First-principles data

Within PBEsol, MnAl2PbO6 (R3) (remark: not the ground state) is found to have a lowest optical phonon at the zone centre (negative if imaginary) of 106.3 cm⁻¹.
Within MACE-MPA-0 (machine-learned potential), NiCu4In3 (P3m1) (remark: doubtful: it relaxed to a cell whose proportions differ from the given one's by over 8%) is found to have a lowest optical phonon at the zone centre (negative if imaginary) of 24.58 cm⁻¹.